DFT results

1. Pb₂SeTe (010) (C2/m, #12), thickness t = 17.8 Å: HSE06 hybrid DFT average nearest-neighbor distance 2.946 Å, slab thickness d between the centres of the outermost atoms 16.35 Å, minimum atomic pair distance r_min 2.865 Å
2. La2Pd2In (P4/mbm), (100) surface, 7.8 Å film: r2SCAN meta-GGA average nearest-neighbor distance 2.908 Å, slab thickness d between the centres of the outermost atoms 6.375 Å, minimum atomic pair distance r_min 2.822 Å
3. TiMnAl2 (P4/mmm), (110) surface, 3.9 Å film: r2SCAN meta-GGA average nearest-neighbor distance 2.682 Å, slab thickness d between the centres of the outermost atoms 2.212 Å, minimum atomic pair distance r_min 2.670 Å
4. Cd₃ZnS₃Te (010) (Cm, #8), thickness t = 6.2 Å: HSE06 hybrid DFT average nearest-neighbor distance 2.445 Å, slab thickness d between the centres of the outermost atoms 4.958 Å, minimum atomic pair distance r_min 2.268 Å